Calculated properties

crystal; space group; case; method; remark; result
gaseous AlMe(nPr); -; name: methyl(propyl)aluminium; G0W0@ωB97X-D3(BJ)//ωB97X-D3(BJ); not checked against measurements; "vertical ionization energy from occupied level 7 (counted from the HOMO, degenerate levels as one) 13.0 eV; vertical ionization energy from occupied level 8 (counted from the HOMO, degenerate levels as one) 13.1 eV; vertical ionization energy from occupied level 9 (counted from the HOMO, degenerate levels as one) 13.8 eV; vertical ionization energy from occupied level 10 (counted from the HOMO, degenerate levels as one) 15.2 eV; vertical ionization energy from occupied level 11 (counted from the HOMO, degenerate levels as one) 15.7 eV; vertical ionization energy from occupied level 12 (counted from the HOMO, degenerate levels as one) 19.3 eV"
rutile TiO2; -; Ir_{Ti}, net spin 3 μB at charge +2 and 2 μB at charge +1; HSE06; "depends on the cell's size; such barriers missed their lab check, and real ones can be far lower"; activation barrier for capture of an electron at charge +2, Marcus model 0.72 eV
NbAs; I41md; free-standing 0.68 nm thick (112) film, 6 atomic layers, unlike faces with the top one Nb-terminated, with 3.2 O atoms/nm² adsorbed in an ordered layer on the top face, 300 K, current along [1-10]; r²SCAN; "not checked against measurements; magnetic here, unlike the bulk, perhaps spuriously; functionals differ widely on its moments; very sensitive to the Fermi level"; "ballistic conductance per unit width at E − EF = -0.2 eV 1.17 G₀/nm; ballistic conductance per unit width at E − EF = -0.1 eV 0.985 G₀/nm; ballistic conductance per unit width at E − EF = +0.1 eV 0.895 G₀/nm; ballistic conductance per unit width at E − EF = +0.2 eV 2.15 G₀/nm"
H on O's site in a stack of amorphous ZrO2 between TiN(001) electrodes with 5.2 more O per nm²; -; 1.9 Å from the electrode's outer plane at interface 1, at a site bonded to 1 Ti + 2 Zr, 8.6×10¹³ per cm²; PBEsol; "one site in one model; includes a wider rearrangement of the stack; not checked against measurements"; defect formation energy for electrons exchanged with the electrode Fermi level, with respect to H2 and O2 molecules 4.14 eV